{"formula": "amorphous 10:1:1 indium-gallium-zinc oxide", "case": "O atom (bonded to 4 In at 2.14 to 2.24 Å), defect-free quenched configuration #2", "xc": "r²SCAN with semicore states", "remark": "such values missed their lab check; a learned potential made the glass", "quadrupole coupling C_Q of ¹⁷O [MHz]": -2.53}
{"formula": "amorphous 3:1:1 indium-gallium-zinc oxide", "case": "O atom (bonded to 2 In, 1 Ga and 1 Zn; 3.44 Å from the defect) at an O vacancy (charge +2; the missing O was bonded to 1 In and 3 Zn; nearest metals Zn at 2.2 Å, Zn at 2.6 Å, In at 2.7 Å, Zn at 2.7 Å and Zn at 3.3 Å)", "xc": "r2SCAN", "remark": "such values missed their lab check; a learned potential made the glass", "quadrupole coupling C_Q of ¹⁷O [MHz]": 2.69, "field-gradient asymmetry η": 0.50}
{"formula": "amorphous In-Ga-Zn oxide (In:Ga:Zn = 1:3:2)", "case": "O atom (bonded to 1 In and 3 Ga; to 1 In and 2 Ga without the defect; 3.71 Å from the defect) at an O vacancy holding one H (charge +1; as H on metal; the missing O was bonded to 3 Ga; nearest metals Ga at 1.7 Å, Ga at 2.0 Å, Ga at 2.2 Å, Ga at 3.5 Å and Ga at 3.5 Å)", "xc": "LAK on r²SCAN geometries", "remark": "such values missed their lab check; a learned potential made the glass", "quadrupole coupling C_Q of ¹⁷O [MHz]": 2.66}
{"formula": "amorphous In-Ga-Zn oxide (In:Ga:Zn = 5:1:6)", "case": "O atom (bonded to 2 In and 1 Zn; 3.10 Å from the defect) at an O vacancy holding one H (charge +1; as H on metal; the missing O was bonded to 1 In, 1 Ga and 2 Zn; nearest metals Ga at 1.8 Å, Zn at 2.0 Å, In at 2.1 Å, Zn at 2.7 Å and Zn at 3.0 Å)", "xc": "r2SCAN", "remark": "such values missed their lab check; a learned potential made the glass", "quadrupole coupling C_Q of ¹⁷O [MHz]": 4.72, "field-gradient asymmetry η": 0.27}
{"formula": "amorphous InGaZnO4 (cooled at 3 K/ps)", "case": "O atom (bonded to 2 In, 1 Ga and 1 Zn; 3.39 Å from the defect) at an O vacancy (charge 0; the missing O was bonded to 1 Ga and 2 Zn; nearest metals Zn at 1.5 Å, Ga at 1.7 Å, Zn at 1.9 Å, Zn at 3.2 Å and Zn at 3.5 Å)", "xc": "r2SCAN", "remark": "such values missed their lab check; a learned potential made the glass", "quadrupole coupling C_Q of ¹⁷O [MHz]": 2.45, "field-gradient asymmetry η": 0.75}
{"formula": "amorphous 1:2:1 indium-gallium-zinc oxide", "case": "O atom (bonded to 1 In, 1 Ga and 2 Zn; 3.75 Å from the defect) at interstitial H (charge +1; as a hydroxyl; nearest metals Zn at 2.4 Å, Zn at 2.5 Å, Zn at 2.7 Å, Ga at 3.1 Å and Ga at 3.1 Å)", "xc": "LAK on r²SCAN geometries", "remark": "such values missed their lab check; a learned potential made the glass", "quadrupole coupling C_Q of ¹⁷O [MHz]": -1.97}
{"formula": "amorphous GaZnO_x (Ga/Zn = 5/1)", "case": "O atom (bonded to 4 Ga at 1.90 to 2.17 Å), defect-free quenched configuration #1", "xc": "HSE06 on r²SCAN geometries", "remark": "such values missed their lab check; a learned potential made the glass", "quadrupole coupling C_Q of ¹⁷O [MHz]": 2.76}
{"formula": "amorphous In-Ga-Zn oxide (In:Ga:Zn = 1:3:6)", "case": "O atom (bonded to 1 Ga and 3 Zn; 3.03 Å from the defect) at an O vacancy (charge +2; the missing O was bonded to 1 Ga and 3 Zn; nearest metals Zn at 2.0 Å, Zn at 2.5 Å, Zn at 2.7 Å, Ga at 2.8 Å and Ga at 3.1 Å)", "xc": "LAK on r²SCAN geometries", "remark": "such values missed their lab check; a learned potential made the glass; includes a lasting rearrangement of the glass", "quadrupole coupling C_Q of ¹⁷O [MHz]": 2.41}
{"formula": "amorphous InGaO_x (In/Ga = 1/1)", "case": "O atom (bonded to 3 In and 1 Ga; 2.59 Å from the defect) at interstitial H (charge -1; as a hydroxyl; nearest metals Ga at 2.3 Å, In at 2.5 Å, In at 2.7 Å, In at 2.7 Å and In at 2.9 Å)", "xc": "HSE06 on r²SCAN geometries", "remark": "such values missed their lab check; a learned potential made the glass; metals trap two of the electrons, and in HSE06 such forms are almost never as stable as charge +1", "quadrupole coupling C_Q of ¹⁷O [MHz]": 4.81}
{"formula": "amorphous 3:1:2 indium-gallium-zinc oxide", "case": "O atom (bonded to 1 Ga and 3 Zn at 1.97 to 2.04 Å), defect-free quenched configuration #2", "xc": "r²SCAN with semicore states", "remark": "such values missed their lab check; a learned potential made the glass", "quadrupole coupling C_Q of ¹⁷O [MHz]": -2.14}
{"formula": "non-crystalline Ga2O3", "case": "O atom (bonded to 3 Ga; 3.98 Å from the defect) at an O vacancy (charge +2; the missing O was bonded to 3 Ga; nearest metals Ga at 2.2 Å, Ga at 2.3 Å, Ga at 2.7 Å, Ga at 3.3 Å and Ga at 3.8 Å)", "xc": "r2SCAN", "remark": "such values missed their lab check; a learned potential made the glass", "quadrupole coupling C_Q of ¹⁷O [MHz]": 4.13, "field-gradient asymmetry η": 0.31}
{"formula": "amorphous 2:2:1 indium-gallium-zinc oxide", "case": "O atom (bonded to 2 Ga and 1 Zn at 1.84 to 1.97 Å), defect-free quenched configuration #2", "xc": "HSE06 on r²SCAN geometries", "remark": "such values missed their lab check; a learned potential made the glass", "quadrupole coupling C_Q of ¹⁷O [MHz]": 5.64}
{"formula": "amorphous 4:2:3 indium-gallium-zinc oxide", "case": "O atom (bonded to 2 In and 1 Ga at 1.84 to 2.12 Å), defect-free quenched configuration #5", "xc": "LAK on r²SCAN geometries", "remark": "such values missed their lab check; a learned potential made the glass", "quadrupole coupling C_Q of ¹⁷O [MHz]": 4.42}
{"formula": "amorphous In-Ga-Zn oxide (In:Ga:Zn = 5:1:3)", "case": "O atom (bonded to 1 In and 2 Ga; 2.95 Å from the defect) at an O vacancy holding one H (charge -1; as H on metal; the missing O was bonded to 2 In, 1 Ga and 1 Zn; nearest metals Ga at 2.0 Å, In at 2.2 Å, In at 2.2 Å, Zn at 2.3 Å and In at 3.4 Å)", "xc": "LAK on r²SCAN geometries", "remark": "such values missed their lab check; a learned potential made the glass; it may ionize in a larger cell; metals trap two of the electrons, and in HSE06 such forms are almost never as stable as charge +1", "quadrupole coupling C_Q of ¹⁷O [MHz]": 5.21}
{"formula": "amorphous 1:1:2 indium-gallium-zinc oxide", "case": "O atom (bonded to 2 In and 1 Ga; 3.55 Å from the defect) at interstitial H (charge -1; as H on metal; nearest metals Zn at 1.6 Å, Zn at 1.9 Å, Zn at 2.6 Å, Ga at 2.8 Å and Zn at 3.2 Å)", "xc": "r2SCAN", "remark": "such values missed their lab check; a learned potential made the glass; usually not the lowest form at this charge", "quadrupole coupling C_Q of ¹⁷O [MHz]": 5.74, "field-gradient asymmetry η": 0.05}
{"formula": "amorphous InZnO_x (In/Zn = 1/3)", "case": "O atom (bonded to 2 In and 2 Zn; 3.08 Å from the defect) at interstitial H (charge +1; as a hydroxyl; nearest metals Zn at 2.4 Å, Zn at 2.5 Å, Zn at 2.6 Å, In at 2.7 Å and Zn at 2.8 Å)", "xc": "HSE06 on r²SCAN geometries", "remark": "such values missed their lab check; a learned potential made the glass; includes a lasting rearrangement of the glass", "quadrupole coupling C_Q of ¹⁷O [MHz]": 2.17}
{"formula": "amorphous In2O3", "case": "O atom (bonded to 4 In at 2.22 to 2.38 Å), defect-free, quenched sample 1", "xc": "LAK on r²SCAN geometries", "remark": "such values missed their lab check; a learned potential made the glass", "quadrupole coupling C_Q of ¹⁷O [MHz]": -2.15}